DFT results

Compound	Space group	Functional	Remark	Enthalpy of mixing ΔH_mix from the I4mm end members WGeSi and MoGeSi [meV per atom]
MoW3Ge4Si4	I4mm, tetragonal	r2SCAN+SOC	doubtful: it includes the strain energy of another functional's geometry	-1.262